Computed values

With HSE06, we obtain for B4-type AlN with 50% of its cation sites occupied by Sc, columnar dopant ordering along the c axis (no external stress, supercell composition Al24Sc24N48, one polar domain) a piezoelectric constant e31 of -0.86 C/m², a piezoelectric constant e15 of -0.15 C/m² and a piezoelectric constant e31,f of a clamped film of -4.55 C/m². Calculations on polar orthorhombic (Pca21) HfO2 with Sc on 9.38% of the cation sites and P on 9.38% of the cation sites (stress-free, one quasi-random Hf26Sc3P3O64 cell, single domain, axis 1 the long one and 3 along the polarization as counted from fluorite) with LDA (remark: not checked against measurements) yield a piezoelectric constant e31 of -0.82 C/m², a piezoelectric constant e32 of -1.03 C/m², a piezoelectric constant e15 of 0.04 C/m² and a piezoelectric constant e24 of 0.78 C/m². With r²SCAN, we obtain for aluminum-doped ZrO2 in the polar Pca2_1 phase, Al on 6.25% of cation sites with compensating V_O on 1.56% of O sites ((001) layer strained biaxially by -2%, random alloy modelled by a single Zr30Al2O63 SQS, no domain walls, long axis as 1 and polarization direction as 3, fluorite taken as the nonpolar reference) (remark: not checked against measurements) a piezoelectric constant e31 of -1.14 C/m², a piezoelectric constant e32 of -2.05 C/m², a piezoelectric constant e15 of -0.22 C/m² and a piezoelectric constant e24 of 1.07 C/m². Calculations on wurtzite ZnO with Y on 8.33% of the cation sites and compensating vacancies on 4.17% of the cation sites (stress-free, one quasi-random Zn42Y4O48 cell, single domain) with r²SCAN (remark: not checked against measurements) yield a piezoelectric constant e31 of -0.79 C/m², a piezoelectric constant e15 of -0.61 C/m² and a piezoelectric constant e31,f of a clamped film of -1.27 C/m².